DFT (r2SCAN) predicts that CaMg4Si2 (#136) has a bare conduction-electron plasma energy Ep of 3.02 eV, a minimum unscreened plasma energy over polarizations of 2.69 eV, a lowest plasmon energy of 12.95 eV, an αs (opaque sample) of 46 %, a fraction of daylight transmitted by a 10-nm-thick film of 18 % and a bandwidth of hyperbolic dispersion of 0.00 eV.